Calculated properties

HSE run on rutile SnO2 (P42/mnm), Ta on Sn's site next to a vacancy of Sn, charge -2, spin 1/2, about C1 symmetry, nucleus: Ta with 6 O at 1.82 to 2.15 Å, part of the defect, 5.03 Å from the atom with the most spin (remark: transition-metal guests' couplings missed their lab check; the PAW potential made test molecules' isotropic parts too large; the isotropic part lacks core polarization; in a test radical the isotropic part was over 25% off the all-electron value) finished: ¹⁸¹Ta isotropic hyperfine constant a = -0.04 MHz
PBEsol ΔSCF on r2SCAN+rVV10 geometries run on am-HfO2 with a surface OH concentration of 6.7 per nm², C atom (bonded to 3 H and F) of intact adsorbed CH3F, at a coverage of 0.84/nm² (remark: not checked against measurements; one small patch, and a learned potential made the glass; less sure, as electrons probably drifted into a level that the hole pulls down) finished: C 1s binding energy shift relative to C bonded to 3 H and F in gas-phase CH3F = -1.31 eV
PBEsol ΔSCF on HSE06+D3(BJ) geometries run on amorphous Al2O3 on SnO(001), Sn atom (bonded to 4 O at 2.06 to 2.14 Å and 1 Al at 2.66 Å; 1.9 Å from the defect's centre; 2.0 Å into the SnO from the interface) at a regular Sn-Al bond with added H (charge +1; 0.3 Å into the SnO from the interface) in a stack (remark: atoms' shifts narrowly missed their lab check; one small model of the interface; the passivant doesn't stay bonded at the defect; the named bond stays whole, and another breaks) finished: Sn 3d binding energy shift with respect to the same atom without the defect = 0.07 eV, initial-state part of the defect-induced Sn 3d BE shift (same atom, with vs. without the defect) = 0.07 eV, final-state relaxation contribution to the Sn 3d BE shift vs. the same atom with no defect = 0.00 eV
HSE run on bixbyite yttrium oxide, Al substitutional on Y adjacent to a Hf substitutional on Y, lowest formation energy configuration for each q (remark: the supercell may bias an open shell's anisotropy; unreliable, as a carrier is only weakly bound; not checked against measurements) finished: minimum dE_f/dε over defect orientations for biaxial tensile strain in the (001) plane, charge state 0 = 117 meV/%, maximum dE_f/dε over defect orientations for biaxial tensile strain in the (001) plane, charge state 0 = 143 meV/%, minimum ∂E_form/∂ε over orientations, uniaxial tension along [110] with lateral relaxation, charge state 0 = -17 meV/%, highest slope of formation energy vs. tensile strain among defect orientations, uniaxial stress along [110], charge 0 = 111 meV/%
HSE06 ΔSCF on r2SCAN+rVV10 geometries run on bare GaAs(110), Ti atom (bonded to 4 Cl, and to As of the surface) of intact adsorbed TiCl4, coverage 0.74 per nm² (remark: its lab check passed, but had no case like this; its calibration, in a metal, may not carry over; less sure, as electrons probably drifted into a level that the hole pulls down; less sure for a transition metal in a compound) finished: Ti 2p3/2 binding energy (referenced to the vacuum level of the adsorbate-free surface, calibrated to one measured line) = 461.17 eV
r²SCAN run on F at the coincidence-site interface joining Ru(0001) to TiN(001), one solute atom per 1.01 nm², with TiN strained 3.1% and -0.2% to fit a 16:11 surface-cell match at 4.3° rotation (remark: not checked against measurements; an idealized interface, with no sites tried inside the TiN) finished: free-surface segregation energy in ruthenium, solute on the Ru fracture surface, referenced to a bulk substitutional site (negative if bound) = -5.05 eV
RPBE//rev-vdW-DF2 run on the reaction IrF6* + Si* → IrF5* + SiF* on Ir(211) precovered with 3.7 Si per nm², 1.09 nm² cell (remark: only an estimate, as no saddle converged; the clean surface's value is doubtful; it binds differently on the clean surface) finished: change in apparent activation energy relative to the clean surface, both measured from the gas phase = -0.14 eV
PBE0-D3(BJ)/SMD//B3LYP-D4 run on H2O2-induced Ti–N bond breaking without O–O dissociation at an oxidized titanium nitride surface in water (cluster model: TiF3-NHTi(OH)3), explicit solvation by 3 further H2O, 1 mol dm⁻³ etchant, mechanism in which the metal first coordinates the new ligand (remark: this method missed its lab check; includes the metal's uptake of water; the metal may hold too few waters; forms with a further bridge, which can be much lower, were left out) finished: complexation free energy at 25 °C (reactant complex minus separated reactants) = -67.1 kJ mol⁻¹, Gibbs free energy of the first transition state (Ti-O bond formation) relative to the separated reactants at 25 °C = -41.8 kJ mol⁻¹, free-energy difference at 25 °C (first intermediate, with the bond intact and a non-water entering group attached to the metal, minus separated reactants) = -51.7 kJ mol⁻¹, relative free energy of the second transition structure (H transfer) at 25 °C, with the sum of the isolated reactants set to zero = -53.5 kJ mol⁻¹, ΔG(IM2) relative to isolated reactants (bond unbroken, new metal-bound group other than H₂O, T = 25 °C) = -75.1 kJ mol⁻¹, relative Gibbs energy of the third transition state (hydrogen transfer, 25 °C, separated reactants = 0) = -73.6 kJ mol⁻¹
r²SCAN run on HfB2 (P6/mmm), Ir migration by the vacancy mechanism, on Hf's site, paired with a vacancy of Hf (remark: this method missed its lab check; may not be converged with the cell's size) finished: diffusion activation energy at constant vacancy concentration = 4.47 eV
PBEsol on r2SCAN geometries run on single interstitial Rh atom in a-Zr2Al2O7, 0 charge state, average over supercells (remark: not checked against measurements; a learned potential made the glass) finished: migration barrier over 10 Å from the lowest-energy site = 1.56 eV
LAK on r2SCAN geometries run on a-InGaZnO (In:Ga:Zn = 5:1:6), O atom (bonded to 3 In and 1 Zn; 2.91 Å from the defect) at an O vacancy holding two H (charge 0; as two H on metals; the missing O was bonded to 1 In and 2 Zn; nearest metals Zn at 1.9 Å, In at 2.1 Å, Zn at 2.1 Å, Zn at 2.8 Å and Zn at 3.0 Å) (remark: such values missed their lab check; a learned potential made the glass; includes a lasting rearrangement of the glass) finished: ¹⁷O quadrupole coupling C_Q (eQV_zz/h) = 1.30 MHz
harmonic transition-state theory on rev-vdW-DF2 run on Ti(N(CH3)2)4(ads) → Ti(N(CH3)2)3(ads) + N(CH3)2(ads) on C54-TiSi2(111) (Si termination) precovered with 5.5 I atoms per nm², in-plane cell area 1.82 nm² (remark: this method missed its lab check on clean surfaces' barriers; the barrier may be too high, as the path starts above the reactants' lowest state; the layer rearranges into a higher form than its reference, and a lower one may exist; may be too fast, as any rise to the separated fragments isn't counted) finished: base-10 logarithm of the forward reaction rate constant in s⁻¹ at 200 °C = 4.9, base-10 logarithm of the forward reaction rate constant in s⁻¹ at 300 °C = 5.8, base-10 logarithm of the forward reaction rate constant in s⁻¹ at 400 °C = 6.4
LAK on r2SCAN geometries run on amorphous Ga-Zn oxide (Ga:Zn = 2:1), O atom (of a hydroxyl; neighbours Zn at 1.93 Å (which has 4 O), Ga at 1.94 Å (6 O); H at 0.973 Å; 0.97 Å from the defect) at interstitial H (charge -1; as a hydroxyl; nearest metals Zn at 2.3 Å, Ga at 2.4 Å, Zn at 2.9 Å, Ga at 2.9 Å and Ga at 3.1 Å) (remark: such values missed their lab check; a learned potential made the glass; metals trap two of the electrons; includes a lasting rearrangement of the glass; the sign means little, as η is near 1) finished: ¹⁷O quadrupole coupling C_Q (eQV_zz/h) = -6.25 MHz, quadrupole asymmetry parameter η = 0.90
PBE0-D3(BJ)/SMD//B3LYP-D4 run on the aqueous cleavage of the Si-N bond of Si(NHSiH3)(OH)2-NHSiH3 (a cluster model of silicon nitride) by H2F3⁻, 3 further explicit waters, etchant at 1 mol/L, associative path (remark: this method missed its lab check) finished: complexation free energy at 25 °C (reactant complex minus separated reactants) = 8.9 kJ mol⁻¹, free energy of TS1 (Si–F formation with H transfer) relative to the isolated reactants at 25 °C = 55.5 kJ mol⁻¹, G_rel of the intermediate (adduct, 25 °C, separated reactants as reference) = -2.0 kJ mol⁻¹, Gibbs free energy of TS2 (Si–N bond cleavage) relative to the separated reactants at 25 °C = 8.7 kJ mol⁻¹, relative Gibbs energy of the post-reaction complex (25 °C, separated reactants as zero) = -37.6 kJ mol⁻¹
r2SCAN on r2SCAN+rVV10 geometries run on TiO2(110) (rutile, clean surface), surface O atom (bonded to 2 Ti, and to Zn of the adsorbate; level with the adsorbate-free surface's top heavy atom; one of 2 alike) beside the adsorbed product of the step ZnEt2 → ZnEt* + Et*, at a coverage of 0.87/nm² (remark: the product may have lower forms) finished: Bader effective charge of oxygen in the ground state = -1.13 e, q_Bader(O) with the core hole (hole charge included) = -0.74 e, initial-state O 1s CLS range over like atoms (max − min) = 0.12 eV
PBEsol ΔSCF on r2SCAN+rVV10 geometries run on hydroxylated bixbyite In2O3(111) surface with 3.4 bridging OH groups per nm², N atom (in C12H33HfN4; bonded to 2 C and Hf; N-C 1.47 Å, N-Hf 2.11 Å) of reacted Hf(NEtMe)4 (turned into C12H33HfN4 (with H from the slab, on O)), at a coverage of 0.56/nm² (remark: not checked against measurements; other products may be lower) finished: change in N 1s binding energy from its value for N bonded to 2 C and one Hf in tetrakis(ethylmethylamido)hafnium(IV) vapour = -0.25 eV